Li2ReAl2 [R-3m, no. 166] by DFT (PBE) => computed band gap 0.00 eV